Calculated properties

Formula	Space group	Functional	Remark	Result
Ti3GaB	Cmcm, orthorhombic	DFT-HSE06	-	electronic density of states near the Fermi level (within about 0.4 eV) 0.486 states/eV per atom; G_VRH 98.28 GPa; E_Hill 238.8 GPa; ω_max(Γ) of the simulation cell 641.4 cm-1; isotropic Poisson ratio (VRH) 0.215; longitudinal wave speed cL in a polycrystal 7.304 km s⁻¹
Ba2SrCu6Al3	C2/m, monoclinic	r2SCAN+D3(BJ)-ATM	doubtful: the k-mesh, or the interpolation on it, may be too coarse	electronic density of states near the Fermi level (within about 0.4 eV) 0.541 states/eV per atom